Simulation summary

HSE06+rVV10 on r²SCAN+rVV10 geometries predicts that one Rh atom on free-standing graphene with a divacancy whose 4 rim atoms each carry one H (remark: the same calculation in r2SCAN+rVV10 missed its lab check) has an E_ads at the most favorable site, referenced to the isolated atom, positive for binding of 2.41 eV, an E_TS − E_free atom for penetration through the sheet of -1.53 eV, an energy at the global minimum site vs. adatom on the pristine sheet of -1.13 eV and an energy relative to an adatom on the pristine sheet at the transition state for passing through of -0.25 eV.
HSE06 on r²SCAN geometries gives an O atom (bonded to 2 In, 1 Ga and 1 Zn; 2.99 Å from the defect) at an O vacancy holding one H (charge -1; as H on metal; the missing O was bonded to 2 In and 1 Ga; nearest metals In at 2.0 Å, In at 2.3 Å, Ga at 2.4 Å, Ga at 3.0 Å and Zn at 3.5 Å) in a-InGaZnO (In:Ga:Zn = 3:1:2) (remark: such values missed their lab check; a learned potential made the glass; metals trap two of the electrons, and in HSE06 such forms are almost never as stable as charge +1) a nuclear quadrupole coupling constant C_Q of ¹⁷O of 3.47 MHz.